Q: What does r2SCAN+rVV10 give for Pt2SeS4 (Cmcm)?
A: The calculated density is 7.08 g/cm3 and the cohesive energy per atom is 4.14 eV/atom.

Task: estimate the PBE result for hafnium osmium germanide (HfOsGe) (Pnma).
Answer: magnetic moment 0.00 Bohr magnetons per atom

Q: What does r2SCAN+rVV10 give for hexagonal In2ZnS4 (P3m1)?
A: The calculated density is 4.42 g/cm3, the ΔE vs. competing phases is 78 meV atom⁻¹ and the cohesive energy per atom is 3.51 eV/atom.
In the lab, In2ZnS4 ((III)a layered polytype, R3m) shows a density of 4.42 g/cm³.

Q: What does r2SCAN give for Ba2La2Cu4O9 (P4mm)?
A: The calculated density is 6.48 g/cm3, the cohesive energy per atom is 5.24 eV/atom and the density of states at the Fermi level is 0.026 per eV per atom.

Task: estimate the PBEsol result for EuLaO2Se (I4mm).
Answer: f-electron excitation energy to the unoccupied bands in the Hubbard-I approximation 8.0 eV

Q: What does r2SCAN give for BeCrVO4 (Pnma)?
A: The average volume per atom is 9.2 Å³/atom.

Task: estimate the r2SCAN result for tungsten beryllium carbide (W2Be2C3) (R-3m).
Answer: enthalpy of formation -0.13 eV/atom

Q: What does r2SCAN give for GdRh5In4 intermetallic (P4/m)?
A: The average volume per atom is 17.2 Å³/atom.

Q: What does r2SCAN give for lithium lutetium oxide (LiLuO2) (Pnma)?
A: The magnetic moment is 0.00 Bohr magnetons per atom.

Q: What does HSE06 give for LiSmO2 (Pnma) (remark: 4f levels left out)?
A: The computed smallest direct band-gap energy Eg,dir is 4.14 eV.

Task: estimate the r2SCAN+rVV10 result for K2Si2S5 (R3).
Answer: calculated density 1.93 g/cm3 and cohesive energy per atom 4.10 eV/atom

Task: estimate the HSE06 result for CsInF3 (Fm-3m).
Answer: computed smallest direct band-gap energy Eg,dir 4.38 eV

Task: estimate the PBE result for ZrCeCSe (P6_3mc).
Answer: computed band-gap energy 0.00 eV

Task: estimate the r2SCAN+rVV10 result for SrMn2Bi2 intermetallic (I4/mmm).
Answer: magnetic moment 0.00 Bohr magnetons per atom

Q: What does an optimally tuned hybrid with spin-orbit coupling give for YOCl (R-3m)?
A: The computed band-gap energy is 7.72 eV.

Q: What does PBE give for YSc6Rh2 (C2/c)?
A: The largest atom-resolved magnetic moment is 0.07 μ_B, the spontaneous magnetization is 0.02 T, the absolute DOS spin polarization at EF is 1 % and the energetic preference for ferromagnetism over the lowest-lying alternative ordering is 1 meV per magnetic atom.

Q: What does r2SCAN+rVV10 give for Tl3CuBrCl4 (C2/c)?
A: The average volume per atom is 27.2 Å³/atom.

Task: estimate the rev-vdW-DF2 result for Te2Br (P-1).
Answer: computed band-gap energy 0.28 eV
Experimentally, Te2Br (phase not stated) has a band gap of 0.6 eV (single crystal, electrical conductivity vs temperature).

Task: estimate the HSE06 result for Sr2PO4F (I-42d).
Answer: computed smallest direct band-gap energy Eg,dir 6.77 eV

Q: What does r2SCAN give for Cs2S (Pbca)?
A: The calculated density is 3.92 g/cm3 and the cohesive energy per atom is 2.63 eV/atom.
Measurements on Cs2S (Pnma) find a density of 4.19 g/cm³ (direct density measurement) and a cohesive energy of 2.74 eV per atom (heats of formation).

Task: estimate the PBEsol, quasi-harmonic to first order result for ordered ThAuIn0.5Al0.5 (P-4m2).
Answer: direction-averaged linear CTE at 300 K from PBEsol 8.4 ppm/°C, mean linear CTE (300–1000 K, PBEsol) 8.6 ppm/°C and PBEsol Grüneisen parameter γ at 300 K 1.63

Task: estimate the r2SCAN result for thallium gallium fluoride (TlGa2F7) (I4/mmm).
Answer: magnetic moment 0.00 Bohr magnetons per atom

Task: estimate the PBEsol result for yttrium cobalt hydride (YCoH4) (Cmcm).
Answer: largest atom-resolved magnetic moment 0.63 μ_B, spontaneous magnetization 0.00 T, absolute DOS spin polarization at EF 0.0 % and energetic preference for ferromagnetism over the lowest-lying alternative ordering -28 meV per magnetic atom

Task: estimate the the learned potential PET-MAD, at its own relaxed structure and not DFT's result for MoP2O8 (P1).
Answer: mean atomic volume of the MLFF-optimized structure 14.09 Å³/atom, E_f (MLIP energies, MLIP-relaxed geometries) -2.137 eV/atom and MLIP energy above competing phases (MLIP-relaxed structures) 35 meV atom⁻¹